Calculated properties

| formula | symmetry | system | method | remark | result |
|---|---|---|---|---|---|
| CrIr₂ | No. 189 | neutral iridium vacancy defect (VIr) (13-fold site), 27-atom cell, Cr-rich growth conditions | HSE06 | doubtful: it includes the strain energy of another functional's geometry | defect formation energy 3.05 eV |
| Ir₅In₂Sn₅ | No. 107 | - | r2SCAN | - | lattice constant a 8.596 Å; lattice constant c 6.467 Å |